Compound, Space group, System, Method, Remark, Result
monoclinic Cd2Mg3O7Zn2, Cm, "Ni(Zn) center (site 1 of 2), on 1 of 6 sublattice sites", DD-RSH-CAM, -, calculated E_gap (HOMO-LUMO) 3.739 eV; total spin magnetic moment of the cell 2 μB; maximum local spin moment 1.856 μB
orthorhombic BaMgS2, Pmmn, -, WC, -, CBM effective mass 0.48 m_e
ZrMnGe, I4/mmm, -, DFT-r2SCAN, -, V/N 17.6 Å³ per atom
cubic CoCr4InSe8, F-43m, "neutral Co(Se) center (next to 1 Co and 3 Cr), 28-atom host supercell, chemical potentials taken from the elemental phases", N12, doubtful: it includes the strain energy of another functional's geometry, formation energy E_f 3.89 eV
rhombohedral C2MoSi (11-20) surface, R3m, 7.7-Å-thick slab, DFT-r2SCAN, -, surface energy γ 1.97 J/m²
trigonal PdTe2, P-3m1, "Co(Pd) center, on 1 of 9 sublattice sites", MGGAC, -, electronic density of states near the Fermi level (within about 0.4 eV) 0.415 states/eV per atom
Ti2FeRh5B2, P4/mbm, "neutral Rh vacancy (4-fold site), 40-atom cell, from the pure elements", PET-OMat-S (machine-learned potential), -, formation energy E_f 2.06 eV
Pt2SSe3, -, "As(Se) center (site 2 of 2) in a sheet, on 1 of 12 sublattice sites", DFT-HSE06, doubtful, vacuum work function 5.71 eV
Cu2ZrF8, I422, -, DFT-PBEsol, -, lowest optical-branch frequency at the BZ center (negative for an imaginary mode) 44.67 cm⁻¹
trigonal BaCoO8V2 (11-20) surface, P-3, 7.7-Å-thick slab, HISS, -, E_vac − E_CBM 5.21 eV
cubic AsIrTe, P2_13, -, DFT-HSE06, -, calculated maximum bandgap in the neighbourhood of the Fermi energy 1.510 eV; calculated E_gap (HOMO-LUMO) 1.510 eV
beta′-MoO3, -, "Co(Mo) center (site 1 of 2), on 1 of 8 sublattice sites", DFT-PBEsol, doubtful: the cell isn't fully relaxed, substitution energy E_sub 7.92 eV